Simulation summary

| formula | symmetry | case | method | remark | specific surface energy [J/m²] |
|---|---|---|---|---|---|
| CrN₅Nb₄(110) surface | No. 87 | t_film = 9.7 Å | SevenNet-l3i5 (machine-learned potential) | - | 1.53 |
| TaW5Mo6 | Immm | (001) surface, 20.1 Å film | hybrid DFT (HSE06) | doubtful: it includes the strain energy of another functional's geometry | 3.54 |
| Ga₃RhSr(100) surface | No. 107 | t_film = 13.0 Å | hybrid DFT (HSE06) | doubtful: it includes the strain energy of another functional's geometry | 0.93 |
| Nb3Pd2 | I4/mmm | (101) surface, 8.3 Å film | optB88-vdW | doubtful: it includes the strain energy of another functional's geometry | 2.39 |
| PtNi2Cu3 | P-6m2 | (11-20) surface, 6.4 Å film | HISS | doubtful: it includes the strain energy of another functional's geometry | 0.71 |
| CoO₂Pd delafossite(112̄0) surface | - | t_film = 8.4 Å | DFT (LDA) | doubtful: it includes the strain energy of another functional's geometry | 2.05 |
| W2RuIr4Cu | P3m1 | (11-20) surface, 5.5 Å film | MACE-MPA-0 (machine-learned potential) | - | 2.76 |
| Al₃Co₂Mn(110) surface | No. 123 | t_film = 6.0 Å | DFT-PBEsol | - | 2.34 |
| CuO₃Y(100) surface | No. 62 | t_film = 9.3 Å | PBEsol+U | doubtful: it includes the strain energy of another functional's geometry | 1.23 |
| Ag₃Au₄Sn₂(100) surface | No. 12 | t_film = 13.1 Å | hybrid DFT (HSE06) | doubtful: it includes the strain energy of another functional's geometry | 0.68 |
| Mg₂O₇Ta₂(010) surface | No. 2 | t_film = 10.3 Å | hybrid DFT (HSE06) | - | 0.91 |
| CoIr₅Rh₄(110) surface | No. 123 | t_film = 7.6 Å | hybrid DFT (HSE06) | doubtful: it includes the strain energy of another functional's geometry | 2.94 |
| AlGa2N3 | Cmc21 | (100) surface, 14.2 Å film | DFT (LDA) | doubtful: it includes the strain energy of another functional's geometry | 2.19 |
| BeCu₂I₄(101) surface | No. 121 | t_film = 15.8 Å | SG4 | doubtful: it includes the strain energy of another functional's geometry | 0.08 |
| Al₂PSb(112̄0) surface | No. 160 | t_film = 6.2 Å | MACE-MPA-0+D3(BJ) (machine-learned potential) | - | 0.75 |
| SSe₂Sr₃(112̄0) surface | No. 164 | t_film = 4.3 Å | r2SCAN+D3(BJ)-ATM | - | 0.80 |
| IrMg₂Si₂(100) surface | No. 127 | t_film = 6.2 Å | MACE-MPA-0 (machine-learned potential) | - | 1.12 |
| Co₂Ni(001) surface | No. 141 | t_film = 10.3 Å | PBEsol+SOC | doubtful: it includes the strain energy of another functional's geometry | 2.76 |
| ScZr2Ni2 | P4/mbm | (100) surface, 7.3 Å film | DFT-PBEsol | - | 1.88 |
| Ru₃Ti₂Y(110) surface | No. 123 | t_film = 8.8 Å | DFT (r2SCAN) | - | 2.11 |
| Nb₂W₅(0001) surface | No. 166 | t_film = 12.9 Å | SevenNet-0 (machine-learned potential) | - | 4.32 |
| BiSn₄Te₅(110) surface | No. 87 | t_film = 7.0 Å | DFT (LDA) | doubtful: it includes the strain energy of another functional's geometry | 0.40 |
| BaHfAs2 | R-3m | (11-20) surface, 4.0 Å film | hybrid DFT (HSE06) | doubtful: it includes the strain energy of another functional's geometry | 0.55 |
| ZrAuZn2 | F-43m | (110) surface, 6.8 Å film | DFT-PBEsol | - | 1.45 |